First-principles data

* BiMgF5 (space group C2/c): r²SCAN maximum polar-mode LO frequency ωLO 616 1/cm
* LaCuMnSe3 (space group P21/m): r2SCAN and HSE06 maximum polar-mode LO frequency ωLO 213 1/cm
* CsI2Br (space group Pnma): r2SCAN and r2SCAN+rVV10 maximum polar-mode LO frequency ωLO 178 1/cm
* FeWO₄Cl (space group P4/nmm, tetragonal): r2SCAN+U+rVV10 and HSE06 (remark: has imaginary modes) maximum polar-mode LO frequency ωLO 994 1/cm
* IrAsP (space group P21/c): r²SCAN maximum polar-mode LO frequency ωLO 462 1/cm
* K₂Se₂O₇ (space group C2/c, monoclinic): r²SCAN maximum polar-mode LO frequency ωLO 992 1/cm
* inverse perovskite LiBaF₃: r²SCAN maximum polar-mode LO frequency ωLO 501 1/cm
* CuAl₅Te₈ (space group C2, monoclinic): r2SCAN and r2SCAN+rVV10 maximum polar-mode LO frequency ωLO 362 1/cm